Calculated properties

At the PBEsol level, CaGa4 intermetallic (space group No. 139) shows an energy of formation of -0.40 eV per atom. At the MACE-MPA-0 (machine-learned potential) level, CuInSn intermetallic (space group No. 129) shows an energy of formation of 0.00 eV per atom. According to r2SCAN+D3(BJ), the indium aluminum oxide InAlO3 (space group No. 36) has an energy of formation of -2.52 eV per atom. At the r2SCAN+SOC level, GeInN2Zr4 (space group No. 187) (remark: doubtful: it includes the strain energy of another functional's geometry) shows an energy of formation of -1.26 eV per atom. At the PET-MAD-S 1.6 (machine-learned potential) level, Zr5Mo intermetallic (space group No. 123) shows an energy of formation of 0.02 eV per atom. According to vdW-DF-cx, the hafnium zirconium iron arsenide Hf4Zr2FeAs2 (space group No. 38) has an energy of formation of -0.68 eV per atom. According to mBEEF, the strontium rhodium silver antimonide Sr2Rh3AgSb4 (space group No. 115) (remark: doubtful: it includes the strain energy of another functional's geometry) has an energy of formation of -0.77 eV per atom. At the r2SCAN level, MnFeCo20Ni2 intermetallic (space group No. 38) (remark: doubtful: it includes the strain energy of another functional's geometry) shows an energy of formation of 0.03 eV per atom. According to r2SCAN, BaSrSi3 (space group Amm2) has an energy of formation of -0.45 eV per atom. At the LDA level, Sc4IrNi2Cu intermetallic (space group No. 166) (remark: doubtful: it includes the strain energy of another functional's geometry) shows an energy of formation of -0.60 eV per atom. According to r2SCAN, CGe4Sn (space group No. 119) has an energy of formation of 0.51 eV per atom. At the rVV10 level, the platinum niobium selenide PtNb2Se6 (space group No. 12) shows an energy of formation of -0.65 eV per atom.